lanthanum lead iodide La2PbI2 (R-3m, no. 166), under biaxial strain of +1% in the (001) plane by r2SCAN+D3(BJ) => volume 41.0 Å³/atom
BaTaSbO6 (P312, no. 149) by MS2 => volume 15.8 Å³/atom
Sc2NAs (R-3m, no. 166) by r2SCAN => volume 15.5 Å³/atom
SrPbZn2O2S2 (P3m1, no. 156), +1.2% uniaxial strain parallel to [11-20] by rev-vdW-DF2 => volume 19.5 Å³/atom